First-principles data

crystal & system & method & remark & Ru 3d5/2 binding energy (referenced to the Fermi level, calibrated to one measured line) [eV] & E$_B$(Ru 3d5/2) − E$_B$(substrate Ru 3d5/2) [eV] \\
\hline
Ru(0001) surface with a 1/4 ML p(2×2) oxygen adlayer in hcp hollow sites & surface Ru atom (bonded to O and 9 Ru, and to Cl of the adsorbate; 1.1 Å below the adsorbate-free surface's top heavy atom) beside reacted SiMe3Cl (split into C3H9Si (on O) and Cl (on Ru)), adsorbate coverage of 0.99 per nm² & RPBE ΔSCF on r2SCAN+rVV10 geometries & its lab check passed, but had no case like this; other products may be lower & 280.04 & 0.04 \\